Computed values

Within HSE06, wz-ZnO with La and compensating vacancies on 4.17% and 2.08% of the cation lattice sites, respectively (stress-free, one quasi-random Zn45La2O48 cell) (remark: not checked against measurements) is found to have a √(C33^D/ρ) of 6.16 km/s.

The reaction Si-O + NH3 → Si-NH2 + H-O of one molecule with one Si-O bond in SiO2 in non-crystalline form (at one 1.65 Å bond picked for a low transition state and for a low product, with the attacked Si bonded to 4 O, and the leaving O to 2 Si at an angle of 157° to the bond, in the product) was studied in r2SCAN+rVV10 (remark: a learned potential made the glass), where its d(Si–O) between the attacked and leaving atoms equals 2.94 Å, its interatomic distance from the attacked Si center to the N of the reacting molecule equals 1.73 Å, its separation between the incoming molecule's N and the transferred H equals 1.61 Å and its distance d(O–H) between the leaving and transferred atoms equals 1.00 Å.